Calculated properties

GdPd2Ga2Si (Cmmm) | DFT (r2SCAN) | formation energy referenced to the P6/mmm phases of GdPd2Ga3 and GdPd2Si3: -25.78 meV per atom | polycrystalline Poisson's ratio ν (Hill average): 0.291 | speed of sound (longitudinal, polycrystalline): 4.947 km s⁻¹ | aggregate shear-wave velocity VS: 2.687 km s⁻¹ | θD from the mean sound velocity: 347.0 K